{"compound": "RbCuZrSe3", "space_group": "P21/m", "method": "r2SCAN+rVV10", "ΔE(VB1–VB2) [eV]": 0.27}
{"compound": "ordered AgTe0.5SeS0.5", "space_group": "Cc", "method": "r2SCAN+rVV10", "ΔE(VB1–VB2) [eV]": 0.00}
{"compound": "GaAuO2", "space_group": "R-3m", "method": "DFT (r2SCAN)", "ΔE(VB1–VB2) [eV]": 1.56}
{"compound": "NbAg2LiSe4", "space_group": "P-42m", "method": "r2SCAN+rVV10", "ΔE(VB1–VB2) [eV]": 0.54}
{"compound": "RbAg2PS4", "space_group": "I-42m", "method": "DFT (r2SCAN)", "ΔE(VB1–VB2) [eV]": 0.79}
{"compound": "GaScMgS4", "space_group": "Pnma", "method": "DFT (r2SCAN)", "ΔE(VB1–VB2) [eV]": 0.00}
{"compound": "AuScGeS3", "space_group": "Cmcm", "method": "DFT (r2SCAN)", "ΔE(VB1–VB2) [eV]": 0.61}
{"compound": "ScAgS2", "space_group": "R-3m", "method": "DFT (r2SCAN)", "ΔE(VB1–VB2) [eV]": 0.00}
{"compound": "wurtz-stannite MgCu2SiSe4", "method": "DFT (r2SCAN)", "ΔE(VB1–VB2) [eV]": 0.11}
{"compound": "Ge2Ta2O12S", "space_group": "Cc", "method": "DFT (r2SCAN)", "ΔE(VB1–VB2) [eV]": 0.03}
{"compound": "AgCoRb2H6", "space_group": "P-3m1", "method": "DFT (r2SCAN)", "ΔE(VB1–VB2) [eV]": 0.00}
{"compound": "lithium holmium tetraphosphate", "space_group": "C2/c", "method": "DFT (r2SCAN)", "ΔE(VB1–VB2) [eV]": 0.00}
{"compound": "YEr2K3S6", "space_group": "C2/m", "method": "r2SCAN+rVV10", "ΔE(VB1–VB2) [eV]": 0.00}
{"compound": "ordered K1.5Na0.5PbO3", "space_group": "C2/m", "method": "DFT (r2SCAN)", "ΔE(VB1–VB2) [eV]": 0.00}
{"compound": "C6H12BNO6", "space_group": "C2221", "method": "r2SCAN+rVV10", "ΔE(VB1–VB2) [eV]": 0.02}
{"compound": "SnGa4Ba4Se12", "space_group": "P-421c", "method": "r2SCAN+rVV10", "ΔE(VB1–VB2) [eV]": 0.00}
{"compound": "ramsdellite TiO2", "space_group": "Pnma", "method": "DFT (r2SCAN)", "ΔE(VB1–VB2) [eV]": 0.09}
{"compound": "Na2CsBS3", "space_group": "Pmmn", "method": "r2SCAN+rVV10", "ΔE(VB1–VB2) [eV]": 0.00}
{"compound": "RaLi2Se2", "space_group": "I4/mmm", "method": "DFT (r2SCAN)", "ΔE(VB1–VB2) [eV]": 0.22}
{"compound": "Mg2B24C", "space_group": "P-4n2", "method": "DFT (r2SCAN)", "ΔE(VB1–VB2) [eV]": 0.00}
{"compound": "tribarium diantimonide", "space_group": "I-42d", "method": "r2SCAN+rVV10", "ΔE(VB1–VB2) [eV]": 0.00}
{"compound": "SrInPaO5", "space_group": "C2/c", "method": "DFT (r2SCAN)", "ΔE(VB1–VB2) [eV]": 0.16}
{"compound": "In2BiKCl6", "space_group": "R3", "method": "r2SCAN+rVV10", "ΔE(VB1–VB2) [eV]": 0.15}
{"compound": "lithium lead iodide", "space_group": "P21/m", "method": "r2SCAN+rVV10", "ΔE(VB1–VB2) [eV]": 0.00}